Crystal & Symmetry & Functional & Result \\
\hline
CaBaAsH & P63mc & r2SCAN + spin-orbit coupling & valence spin splitting 78 meV; conduction spin splitting 0.00 meV \\
Rb2Cu2HgCl6 & C2/m & r2SCAN + spin-orbit coupling & valence spin splitting 0.00 meV; valence spin splitting coefficient α 0.00 eV Å; conduction spin splitting 0.00 meV; conduction spin splitting coefficient α 0.00 eV Å \\
Re2CuNaO8 & C2/m & r2SCAN + spin-orbit coupling & valence spin splitting 0.00 meV; valence spin splitting coefficient α 0.00 eV Å; conduction spin splitting 0.00 meV; conduction spin splitting coefficient α 0.00 eV Å \\
SnGeSiO6 & P312 & r2SCAN + spin-orbit coupling & valence spin splitting 0.00 meV; conduction spin splitting 0.00 meV \\